Computed values

FePd2Cu (P4/mmm), +1.5% uniaxial strain along [001] / PBEsol / magnetization M 0.87 Bohr magnetons per atom
CoPt4 (#139) / LDA / magnetization M 0.53 Bohr magnetons per atom
CoFBr (#11) / HISS / magnetization M 1.00 Bohr magnetons per atom
CoNi2 (#139), (001) in-plane biaxial strain of +0.5% / mBEEF / magnetization M 1.07 Bohr magnetons per atom